Crystal, Space group, Case, Theory, Result
Pd5Ag3, Cmmm, +0.8% uniaxial deformation along [010], HISS, computed electronic band gap 0.0 eV
CaInAlGe2, P3m1, -, PET-OMAD-S (machine-learned potential), average volume per atom 23 Å³ per atom
TaV4CN4, P3m1, -, AM05, computed electronic band gap 0.0 eV
TeAsF, P3m1, -, HSE06+D3, average volume per atom 21 Å³ per atom